DFT results

A neutral As-on-P antisite (site 3 of 3) in In6P5As (space group C2) (36-atom cell, from the pure elements) was studied in MACE-MPA-0 (machine-learned potential), where its formation energy equals 0.0 eV. a Pb3 Se1 Te2(010) slab (space group Pmmn, No. 59) (6.4-Å-thick slab) was studied in DFT (r2SCAN), where its ionization energy equals 4.6 eV. Within SevenNet-0 (machine-learned potential), Sr2MnCu3As4 (space group P-4m2) (remark: not the ground state) is found to have a formation energy of -0.5 eV/atom. Within SG4, a nanosheet of Bi2 Sb4 Se1 Te8 (space group C2/m, No. 12) (2 layers thick) is found to have a calculated band gap of 0.4 eV. A nanosheet of C1 I2 Y2 (space group R-3m, No. 166) (layer count 1) was studied in r2SCAN+D3(BJ), where its hole mass (harmonic mean over directions) equals 0.379 m_e. Within DFT-LDA, the (101) surface of Ti3Sb (space group I4/mcm) (9.3 Å film) is found to have a calculated band gap of 0.0 eV. As measured, bulk Ti3Sb (A15, Pm-3n) has a band gap of 0 eV (a metal, no gap). A neutral Se-on-Cd antisite (SeCd) (site 5 of 6) in Cd8 Se7 Te1 (space group Pm, No. 6) (32-atom supercell) was studied in HISS, where its calculated widest gap near the Fermi level equals 1.910 eV and its calculated gap between filled and empty levels equals 1.910 eV. As2Se3 (space group Pnma) was studied in DFT (r2SCAN), where its formation energy equals -0.1 eV/atom. In experiments on As2Se3 (rhomb), the formation enthalpy is -102.5 kJ/mol, or -0.2125 eV/atom (298 K).